{"compound": "ordered Cd0.25Hg0.5Zn0.25Te", "space_group": "No. 115", "method": "HISS+SOC", "theoretical widest gap near the Fermi level [eV]": 0.755, "theoretical gap between filled and empty levels [eV]": 0.755}